Q: What does RPA@r²SCAN give for cubic IrGe2 (Fm-3m, #225)?
A: The E_f is -0.2 eV/atom.

Task: estimate the HSE06 hybrid DFT result for tetragonal ScHfAu4 (P4/mmm, #123).
Answer: E_f -0.8 eV/atom

Task: estimate the GGA-PBEsol result for rhombohedral In2Ga3P2Sb3 (R3m, #160).
Answer: E_f -0.1 eV/atom

Task: estimate the r²SCAN+D3(BJ) result for monoclinic BaSr4N2S2 (C2/m, #12).
Answer: E_f -1.5 eV/atom

Q: What does MACE-MPA-0 (machine-learned potential) give for Ti2TaGe2Si4 (C222)?
A: The E_f is -0.4 eV/atom.

Q: What does MACE-MPA-0 (machine-learned potential) give for cubic RbPN2 (Fd-3m, #227)?
A: The E_f is -0.5 eV/atom.

Q: What does MACE-MPA-0 (machine-learned potential) give for LaZnSi (P63/mmc)?
A: The E_f is -0.7 eV/atom.

Task: estimate the vdW-DF3-opt2 result for tetragonal Ca2ZnNSb (P4/mmm, #123).
Answer: E_f -0.9 eV/atom

Q: What does DFT-LDA give for ZnCd4S2Se3 (Imm2)?
A: The E_f is -0.6 eV/atom.

Q: What does HSE06 hybrid DFT give for orthorhombic Sn3SiGe4 (Amm2, #38) (remark: doubtful: it includes the strain energy of another functional's geometry)?
A: The E_f is 0.1 eV/atom.

Task: estimate the MACE-MPA-0 (machine-learned potential) result for orthorhombic Ti6C (Cmmm, #65).
Answer: E_f -0.2 eV/atom

Q: What does GGA-PBEsol give for rhombohedral YPdGa2 (R-3m, #166)?
A: The E_f is -0.8 eV/atom.